DFT results

orthorhombic VCr (Imma), (110)-oriented surface, 3.5 Å thick; LDA (remark: doubtful); theoretical band gap 0.0 eV
Li9Sb2As (Immm); PBEsol+D3(BJ); energy of formation -0.7 eV per atom